In-Ga-Zn oxide (amorphous, 1:2:1 metal atomic ratio), O atom (bonded to 1 In, 1 Ga and 1 Zn at 1.89 to 2.05 Å), quenched structure 7, no defects by LAK on r²SCAN geometries (remark: such values missed their lab check; a learned potential made the glass) -> C_Q(¹⁷O) 4.78 MHz
monoclinic (P21/c) Hf0.25Zr0.75O2 with Mg on 3.12% of the cation sites and compensating vacancies on 1.56% of the O sites, stress-free, one quasi-random Zr24Hf7MgO63 cell by DFT-LDA -> direction-averaged clamped-strain static permittivity 18.7, lowest eigenvalue of the clamped static dielectric tensor 15.4, intermediate principal clamped static permittivity ε^S 19.4, largest principal static dielectric constant at fixed strain 21.2
the gas-phase protolysis MoOCl3I + HI → MoOCl2I2 + HCl by transition-state theory with Eckart tunneling on PW6B95-D3(BJ)//ωB97X-D3(BJ) (remark: the same calculation in ωB97M-V missed its lab check on rates) -> log10 of the bimolecular rate constant in cm³/(molecule·s) at 100 °C (high-pressure limit) -19.8, log10 of the bimolecular rate constant in cm³/(molecule·s) at 200 °C (high-pressure limit) -18.6, log10 of the bimolecular rate constant in cm³/(molecule·s) at 300 °C (high-pressure limit) -17.7, log10 of the bimolecular rate constant in cm³/(molecule·s) at 400 °C (high-pressure limit) -17.1
β-Si3N4(0001) with 6.0 NH2 and 6.0 NH per nm², reaction N-H* + Sb(OEt)3 → N-Sb(OEt)2* + EtOH (first ligand exchange), 1.50 nm² cell by transition-state theory on ωB97M-V//r²SCAN+rVV10 with a CCSD(T) cluster correction (remark: r2SCAN+rVV10 missed its lab check on barriers) -> log10 of the rate constant in s⁻¹ from the adsorbed state at 100 °C 1.1, log10 of the rate constant in s⁻¹ from the adsorbed state at 200 °C 3.5, log10 of the rate constant in s⁻¹ from the adsorbed state at 300 °C 5.1, log10 of the rate constant in s⁻¹ from the adsorbed state at 400 °C 6.2
step SiH4* + Br* → SiH3* + HBr* on Mo5Si3(110) with Si termination by RPBE//rev-vdW-DF2 -> activation energy relative to the separately adsorbed reactants 1.65 eV
α-cristobalite SiO2(101) with 4.9 single silanols per nm², band of the Mo-Cl stretch of Cl bonded to Mo (one mode per cell) at the reacting site before the step O-MoCl3(OH)* + H2O → O-MoCl2(OH)2* + HCl (earlier: MoCl5 binds at O-H and loses Cl as HCl, then H2O replaces the grafted group's Cl with OH, releasing HCl), 1.6 nm² cell by r²SCAN+rVV10 (remark: not checked against measurements; less sure, as it couples to atoms that were held) -> surface-normal component of the infrared intensity per cell 42 km/mol
HF-assisted hydrolysis of the Si-O bond of Si(OH)3-OH in aqueous solution, 3 additional explicit water molecules, 1 M etchant, associative mechanism by B3LYP-D4/C-PCM (remark: this method missed its lab check) -> free energy rise between the two structures that determine the ωB97M-V barrier (25 °C) 82.0 kJ/mol
monoclinic ZrO2 (space group P21/c), La on Zr's site next to Si on Zr's site, charge -1, atom: O with 3 Zr at 2.04 to 2.16 Å, 3.2 Å from the defect by r²SCAN ΔSCF (remark: such values missed their lab check) -> ΔE_B(O 1s) relative to the same site in the perfect lattice -1.06 eV, O 1s binding energy minus its site-averaged value in the defect-free lattice -0.84 eV, O 1s BE shift due to initial-state effects, relative to the same lattice site in the pristine bulk -0.99 eV, ΔE_B(O 1s) due to final-state effects (vs. the same site in the pristine host) -0.07 eV
amorphous ternary oxide containing indium and gallium in a mole ratio of 1 to 5, O atom (of those within 4 Å) whose 1s level changes most at an O vacancy holding one H (charge -1; with two electrons trapped on metals) by HSE06 on r²SCAN geometries (remark: such values missed their lab check; a learned potential made the glass; some sites may ionize in a larger cell; some sites aren't minima in HSE06; some sites include a lasting rearrangement of the glass; most sites are probably less stable than at charge +1) -> average absolute ¹⁷O quadrupole coupling constant C_Q for 29 sites 5.01 MHz, smallest magnitude of C_Q = e²qQ/h for ¹⁷O among 29 sites 2.78 MHz, largest absolute ¹⁷O NQCC (C_Q) of 29 oxygen sites 6.72 MHz, 1σ dispersion in the magnitude of C_Q (e²qQ/h) for ¹⁷O over 29 sites 1.07 MHz, average absolute quadrupolar coupling constant C_Q of O-17, 12 sites bonded to 3 Ga 5.48 MHz, ¹⁷O C_Q magnitude (mean of the 10 sites with 1 In and 2 Ga neighbors) 5.15 MHz
EtCp adsorbed on Ni/Si-terminated NiSi(111) precovered with 1.9 (EtCp) per nm², 1.54 nm² cell by optB88-vdW//rev-vdW-DF2 (remark: the same calculation in rev-vdW-DF2 missed its lab check on clean surfaces) -> formation energy w.r.t. CH4(g) + H2(g) 5.21 eV
amorphous ternary oxide containing indium and zinc in a mole ratio of 2 to 1, O atom (bonded to 3 In; to 3 In and 1 Zn without the defect; 2.39 Å from the defect) at interstitial H (charge -1; as H on metal; nearest metals In at 1.7 Å, Zn at 1.8 Å, In at 2.1 Å, In at 3.3 Å and In at 3.4 Å) by LAK on r²SCAN geometries (remark: such values missed their lab check; a learned potential made the glass; usually not the lowest form at this charge) -> C_Q(¹⁷O) 5.24 MHz
reaction Ru(C2H5)Cp(CO)2* + O* → Ru(C2H5)Cp(CO)* + CO2* on Ru(10-15) precovered with 5.9 O per nm², A = 1.69 nm² by harmonic transition-state theory on r²SCAN+rVV10//rev-vdW-DF2 (remark: the same calculation in rev-vdW-DF2 missed its lab check on clean surfaces' barriers; the layer rearranges into a higher form than its reference, and a lower one may exist; the barrier may be far too high, as the path may not begin at the reactant's lowest pose; the search may have missed a lower arrangement of the layer; the barrier may be too low, as DFT didn't follow the whole path; DFT didn't follow the whole path; may be too fast, as any rise to the separated fragments isn't counted) -> log10 of the forward rate constant in s⁻¹ at 200 °C, per site at unit coverages -1.5, log10 of the forward rate constant in s⁻¹ at 300 °C, per site at unit coverages 1.1, log10 of the forward rate constant in s⁻¹ at 400 °C, per site at unit coverages 2.8